DFT results

Q: What does r2SCAN+rVV10 give for a neutral Ge monovacancy (site 2 of 12) in Ge<sub>6</sub>C (R3m) (42-atom supercell)?
A: The DOS within ~0.4 eV of E<sub>F</sub> is 0.175 states/eV per atom.

Q: What does r²SCAN give for Ta replacing Ti in GaNb<sub>6</sub>Ti (Amm2) (substituted fraction x = 1/4)?
A: The DOS within ~0.4 eV of E<sub>F</sub> is 0.981 states/eV per atom.

Q: What does PBEsol give for ordered Zr<sub>2.5</sub>Ti<sub>0.5</sub>TaN (I4/mmm)?
A: The DOS within ~0.4 eV of E<sub>F</sub> is 0.730 states/eV per atom, the Voigt–Reuss–Hill shear modulus is 88.13 GPa, the E<sub>Hill</sub> is 225.4 GPa, the ω<sub>max</sub>(Γ) of the simulation cell is 594.8 cm^-1, the Poisson's ratio (Hill) is 0.279 and the longitudinal wave velocity of the polycrystalline aggregate is 5.741 km/s.

Q: What does r2SCAN+rVV10 give for a neutral Sr monovacancy in ZnNiIrSr (R3m) (32-atom supercell)?
A: The DOS within ~0.4 eV of E<sub>F</sub> is 0.639 states/eV per atom.

Q: What does SCAN give for Li replacing Zn in ZnGeH<sub>6</sub> (R-3) (substituted fraction x = 1/4)?
A: The DOS within ~0.4 eV of E<sub>F</sub> is 0.107 states/eV per atom.

Q: What does rVV10 give for Mn2Ni3Ge (R-3m)?
A: The DOS within ~0.4 eV of E<sub>F</sub> is 0.711 states/eV per atom, the spin polarisation in the vicinity of the Fermi level is -25.42 % and the max. atomic spin moment m<sub>s</sub> is 3.532 Bohr magnetons.

Task: estimate the rev-vdW-DF2 result for TaHf<sub>4</sub>Se<sub>5</sub>Te<sub>5</sub> (P3m1) (remark: doubtful: the cell's symmetry or starting geometry may have kept it from a lower structure).
Answer: DOS within ~0.4 eV of E<sub>F</sub> 0.313 states/eV per atom

Q: What does HSE06 give for In replacing Pd (site 3 of 3) in GaPd<sub>4</sub>La<sub>2</sub>As<sub>3</sub> (C222) (substituted fraction x = 1/12)?
A: The DOS within ~0.4 eV of E<sub>F</sub> is 0.331 states/eV per atom.